{"compound": "silver gold indium antimonide (AgAu₂InSb₂)", "space_group": "P-4m2", "method": "r²SCAN", "unit-cell parameter a [angstrom]": 4.650, "c-axis lattice parameter [angstrom]": 6.615}
{"compound": "Ba-Zn-In compound Ba₂ZnIn", "space_group": "Fm-3m", "system": "(110) surface, 14.5 Å film", "method": "r²SCAN+SOC", "DOS near E_F (about ±0.2 eV) [states/eV per atom]": 0.883}
{"compound": "hafnium platinum selenide (Hf₆PtSe₂)", "space_group": "P-62m", "system": "(10-10) surface, 12.8 Å film", "method": "r²SCAN+SOC", "DOS near E_F (about ±0.2 eV) [states/eV per atom]": 0.705}
{"compound": "Ba-Ag compound Ba₂Ag", "space_group": "I4/mmm", "system": "(110) surface, 11.5 Å film", "method": "r²SCAN", "mean nearest-neighbour distance [angstrom]": 3.374, "slab thickness d between the centres of the outermost atoms [angstrom]": 8.821, "minimum nearest-neighbour distance [angstrom]": 3.336}